At the DD-PBE0 on HSE06 geometries level, niobium in an interstitial position (Nb$_\text{i}$) in Si (charge 0, spin 1/2, about C3v symmetry, nucleus: Si with 4 Si at 2.32 to 2.48 Å and 1 Nb at 2.46 Å, 2.46 Å from the atom with the most spin, mean of 3 alike) (remark: sensitive to the k-mesh; rough, as it's sensitive to the k-mesh; the isotropic part lacks core polarization) shows a ²⁹Si a$_{iso}$ of 6.49 MHz and a silicon-29 dipolar hyperfine coupling constant (A∥ − A$_{iso}$)/2 of -0.68 MHz. According to r2SCAN on HSE06 geometries, a complex of fluorine in an interstitial position and nitrogen incorporated on the oxygen sublattice (F$_\text{i}$–N$_\text{O}$) in quartz (SiO$_{2}$) [P3$_{2}$21] (charge -1, spin 1/2, about C1 symmetry, nucleus: Si with 3 O at 1.62 to 1.63 Å and 1 N at 1.69 Å, 1.69 Å from the atom with the most spin) (remark: the isotropic part lacks core polarization) has a ²⁹Si a$_{iso}$ of 33.5 MHz and a silicon-29 dipolar hyperfine coupling constant (A∥ − A$_{iso}$)/2 of -2.99 MHz. At the r2SCAN on HSE06 geometries level, phosphorus incorporated on the silicon sublattice (P$_\text{Si}$) in sinoite (Si$_{2}$N$_{2}$O) (charge 0, spin 1/2, about C1 symmetry, nucleus: Si with 1 O at 1.62 Å and 3 N at 1.71 to 1.73 Å, 3.02 Å from the atom with the most spin) (remark: this charge is never the stable one; the isotropic part lacks core polarization) shows a ²⁹Si a$_{iso}$ of -32.0 MHz and a silicon-29 dipolar hyperfine coupling constant (A∥ − A$_{iso}$)/2 of -2.11 MHz. At the DD-PBE0 on HSE06 geometries level, a complex of a vacant silicon site and fluorine incorporated on the carbon sublattice (Va$_\text{Si}$–F$_\text{C}$) in 4H-SiC [P6$_{3}$mc] (4H polytype, charge +1, spin 1, on the hexagonal site of Si and the quasi-cubic site of C, about Cs symmetry, nucleus: Si with 4 C at 1.83 to 1.90 Å, 1.83 Å from the atom with the most spin, mean of 2 alike, the lower in isotropic coupling's size of 2 such) (remark: the isotropic part lacks core polarization) shows a ²⁹Si a$_{iso}$ of 9.20 MHz and a silicon-29 dipolar hyperfine coupling constant (A∥ − A$_{iso}$)/2 of -0.60 MHz. According to DFT-HSE06, C on Si's site next to C on Si's site in β-Si3N4 [P63/m] (charge +1, spin 1/2, about Cs symmetry, nucleus: Si with 4 N at 1.72 to 1.76 Å, 3.11 Å from the atom with the most spin, mean of 2 alike) (remark: the isotropic part lacks core polarization) has a ²⁹Si a$_{iso}$ of 2.93 MHz and a silicon-29 dipolar hyperfine coupling constant (A∥ − A$_{iso}$)/2 of -0.59 MHz.